With DFT-r2SCAN, we obtain for Ta5Zr2 in I4/mmm a ρ of 13.21 g/cc, a mean nearest-neighbour (NN) spacing of 2.884 Å, a lattice constant a of 3.339 Å, a unit-cell parameter c of 24.52 Å and an average Zr-site bond length (8 nearest neighbors) of 3.097 Å.
Calculations on C16H11IO in P1 with HSE06+D3 yield a ρ of 1.757 g/cc, a mean nearest-neighbour (NN) spacing of 1.180 Å, a lattice constant a of 4.100 Å, a cell parameter along the b axis of 6.477 Å, a unit-cell parameter c of 12.84 Å and an average first-shell bond length around the I site of 2.079 Å.
Calculations on TiNb2Ru4Al in R-3m (R-3m configuration, 50% heteroatomic pairs) with DFT-r2SCAN yield a ρ of 9.312 g/cc, a mean nearest-neighbour (NN) spacing of 2.636 Å, a lattice constant a of 4.366 Å and a unit-cell parameter c of 43.10 Å.
Calculations on MoCoSi in F-43m with DFT-r2SCAN yield a ρ of 7.240 g/cc, a mean nearest-neighbour (NN) spacing of 2.389 Å, a lattice constant a of 5.516 Å and a closest interatomic contact involving molybdenum of 2.389 Å.
With DFT-r2SCAN, we obtain for Sc4HfNi5 in P4/mmm a ρ of 6.886 g/cc, a mean nearest-neighbour (NN) spacing of 2.710 Å, a lattice constant a of 3.145 Å, a unit-cell parameter c of 15.89 Å and an average Hf-site bond length (8 nearest neighbors) of 2.665 Å.
With r2SCAN+rVV10, we obtain for Ni2Se3 in Cmcm a ρ of 5.808 g/cc, a mean nearest-neighbour (NN) spacing of 2.307 Å, a lattice constant a of 5.911 Å, a cell parameter along the b axis of 12.82 Å, a unit-cell parameter c of 5.347 Å and an average Ni-site bond length (4 nearest neighbors) of 2.326 Å.
Calculations on SrMgYTaO6 in F-43m with DFT-HSE06 yield a ρ of 6.502 g/cc, a mean nearest-neighbour (NN) spacing of 2.122 Å, a lattice constant a of 7.873 Å and an average Sr-site bond length (12 nearest neighbors) of 2.784 Å.
Calculations on RbPbBi in P6_3mc with DFT-r2SCAN yield a ρ of 6.502 g/cc, a mean nearest-neighbour (NN) spacing of 3.290 Å, a lattice constant a of 4.710 Å, a unit-cell parameter c of 13.34 Å and an average Pb-site bond length (3 nearest neighbors) of 3.091 Å.
With DFT-r2SCAN, we obtain for NbMoO5 in P4/nmm a ρ of 4.553 g/cc, a mean nearest-neighbour (NN) spacing of 1.800 Å, a lattice constant a of 6.997 Å, a unit-cell parameter c of 4.006 Å and an average first-shell bond length around the Nb site of 1.814 Å.
Calculations on Ti2Cu2GeSiSb2 in P-4m2 with DFT-r2SCAN yield a ρ of 6.957 g/cc, a mean nearest-neighbour (NN) spacing of 2.652 Å, a lattice constant a of 3.698 Å, a unit-cell parameter c of 9.896 Å and an average Ti-site bond length (8 nearest neighbors) of 2.770 Å.
With DFT-r2SCAN, we obtain for Cu3AgAl3 in P1 (P1 configuration, 42% heteroatomic pairs) a ρ of 6.559 g/cc, a mean nearest-neighbour (NN) spacing of 2.580 Å, a lattice constant a of 5.944 Å, a cell parameter along the b axis of 6.005 Å and a unit-cell parameter c of 6.043 Å.
With r2SCAN+D3(BJ), we obtain for C14H12N2S4 in P-1 a ρ of 1.605 g/cc, a mean nearest-neighbour (NN) spacing of 1.198 Å, a lattice constant a of 4.379 Å, a cell parameter along the b axis of 8.929 Å, a unit-cell parameter c of 9.289 Å and an average first-shell bond length around the S site of 1.695 Å.
With DFT-r2SCAN, we obtain for LiMnIrO6 in P-31m a ρ of 6.209 g/cc, a mean nearest-neighbour (NN) spacing of 1.919 Å, a lattice constant a of 5.037 Å and a unit-cell parameter c of 8.523 Å.
With HSE06+D3, we obtain for ordered GaSe0.25S0.75 in C2/m (C2/m configuration, 44% heteroatomic pairs) a ρ of 4.133 g/cc, a mean nearest-neighbour (NN) spacing of 2.347 Å, a lattice constant a of 12.59 Å, a cell parameter along the b axis of 7.268 Å, a unit-cell parameter c of 8.234 Å and a conventional unit cell angle β of 104.3 °.
Calculations on MgCd2Sn2Se5 in R-3m (R-3m configuration, 20% heteroatomic pairs) with DFT-r2SCAN yield a ρ of 6.037 g/cc, a mean nearest-neighbour (NN) spacing of 2.871 Å, a lattice constant a of 4.086 Å and a unit-cell parameter c of 100.6 Å.
Calculations on Sc5Co4Sb in P4/mmm (AFM stacking of FM (110) layers) with DFT-PBEsol yield a ρ of 5.989 g/cc and a mean nearest-neighbour (NN) spacing of 2.700 Å.
With DFT-r2SCAN, we obtain for PtTiGeSi in P4mm a ρ of 9.315 g/cc, a mean nearest-neighbour (NN) spacing of 2.565 Å, a lattice constant a of 3.428 Å, a unit-cell parameter c of 5.214 Å and an average Ti-site bond length (6 nearest neighbors) of 2.644 Å.
With DFT-r2SCAN, we obtain for TaCo in P4/mmm a ρ of 14.40 g/cc, a mean nearest-neighbour (NN) spacing of 2.658 Å, a lattice constant a of 2.783 Å, a unit-cell parameter c of 3.573 Å and an average Co-site bond length (12 nearest neighbors) of 2.699 Å.
Calculations on InGaAlP3 in I4mm with DFT-r2SCAN yield a ρ of 4.369 g/cc, a mean nearest-neighbour (NN) spacing of 2.433 Å, a lattice constant a of 3.525 Å, a unit-cell parameter c of 18.63 Å and an average P-site bond length (5 nearest neighbors) of 2.554 Å.
Calculations on ordered Ni5Se0.5S3.5 in P1 with DFT-r2SCAN yield a ρ of 5.992 g/cc, a mean nearest-neighbour (NN) spacing of 2.168 Å, a lattice constant a of 4.135 Å, a cell parameter along the b axis of 6.011 Å, a unit-cell parameter c of 10.21 Å and an average Ni-site bond length (6 nearest neighbors) of 2.346 Å.
Calculations on HfZrS2Se2 in P1 with r2SCAN+rVV10 yield a ρ of 5.669 g/cc, a mean nearest-neighbour (NN) spacing of 2.589 Å, a lattice constant a of 7.423 Å, a cell parameter along the b axis of 7.423 Å and a unit-cell parameter c of 12.63 Å.
Calculations on CaPbCu4O6 in Pmm2 with DFT-r2SCAN yield a ρ of 6.288 g/cc, a mean nearest-neighbour (NN) spacing of 1.954 Å, a lattice constant a of 4.016 Å, a cell parameter along the b axis of 10.63 Å, a unit-cell parameter c of 3.693 Å and an average Pb-site bond length (8 nearest neighbors) of 2.716 Å.
With DFT-r2SCAN, we obtain for TiNi2Al in Fm-3m (-1.6% biaxial strain in the (001) plane) a ρ of 6.455 g/cc, a mean nearest-neighbour (NN) spacing of 2.524 Å, a minimum distance from Al to its nearest neighbors of 2.524 Å, a distance from aluminum to the furthest atom in its first coordination sphere of 2.524 Å and a strain component in the direction normal to (001) of 2.189 %. As measured, unstrained TiNi2Al (DO3, Fm-3m) has a density of 6.38 g/cm³.
With HSE06+D3, we obtain for C6H12Cl2HgN4S3 in P-1 a ρ of 2.460 g/cc, a mean nearest-neighbour (NN) spacing of 1.309 Å, a lattice constant a of 7.708 Å, a cell parameter along the b axis of 8.826 Å, a unit-cell parameter c of 11.12 Å and an average first-shell bond length around the S site of 1.665 Å.
With DFT-r2SCAN, we obtain for Sn3SeTe2 in Immm a ρ of 6.241 g/cc, a mean nearest-neighbour (NN) spacing of 3.085 Å, a lattice constant a of 4.421 Å, a cell parameter along the b axis of 6.273 Å, a unit-cell parameter c of 13.24 Å and an average Sn-site bond length (6 nearest neighbors) of 3.130 Å.
Calculations on SrLiP in P6_3/mmc with DFT-PBEsol yield a ρ of 3.222 g/cc, a mean nearest-neighbour (NN) spacing of 2.737 Å, a lattice constant a of 4.345 Å, a unit-cell parameter c of 7.915 Å and an average P-site bond length (3 nearest neighbors) of 2.509 Å.
Calculations on Co4PdPt in Cm with DFT-PBEsol yield a ρ of 12.28 g/cc, a mean nearest-neighbour (NN) spacing of 2.497 Å, a lattice constant a of 8.477 Å, a cell parameter along the b axis of 2.607 Å, a unit-cell parameter c of 7.213 Å and a conventional unit cell angle β of 114.3 °.
Calculations on Cs3SbO4 in Imm2 with DFT-HSE06 yield a ρ of 4.452 g/cc, a mean nearest-neighbour (NN) spacing of 2.232 Å, a lattice constant a of 6.722 Å, a cell parameter along the b axis of 9.206 Å and a unit-cell parameter c of 7.046 Å.
With DFT-PBEsol, we obtain for ordered W0.125Mo0.875 in Fm-3m a ρ of 11.37 g/cc, a mean nearest-neighbour (NN) spacing of 2.806 Å, a lattice constant a of 7.936 Å and an average Mo-site bond length (12 nearest neighbors) of 2.806 Å.
Calculations on VTaGe in I4/mmm with DFT-r2SCAN yield a ρ of 10.42 g/cc, a mean nearest-neighbour (NN) spacing of 2.556 Å, a lattice constant a of 3.778 Å, a unit-cell parameter c of 13.61 Å and an average V-site bond length (5 nearest neighbors) of 2.646 Å.
Calculations on PdCuPSeS in Cmc2_1 with DFT-r2SCAN yield a ρ of 5.843 g/cc, a mean nearest-neighbour (NN) spacing of 2.255 Å, a lattice constant a of 3.767 Å, a cell parameter along the b axis of 16.11 Å, a unit-cell parameter c of 5.843 Å and an average P-site bond length (4 nearest neighbors) of 2.339 Å.
With DFT-r2SCAN, we obtain for Sr4PSbICl in P1 a ρ of 3.844 g/cc, a mean nearest-neighbour (NN) spacing of 3.099 Å, a lattice constant a of 9.322 Å, a cell parameter along the b axis of 9.353 Å and a unit-cell parameter c of 10.46 Å.